DFT results

bilayer of α-In2Se3-type In2S3 (fourfold side down) on α-In2Se3-type In2S3 (fourfold side up) midway between AcBbA BcCaB and AcBbA CaAbC stacking, layers pressed together at 1 GPa, registry given from bottom to top, anions as capital letters; LDA (remark: not checked against measurements; a layer's own planes slip at some shifts, so it may keep its form only by symmetry); energy (enthalpy) relative to AcBbA BcCaB stacking 32.49 meV per unit cell; interlayer gap Δz between the interfacial atomic planes 2.822 Å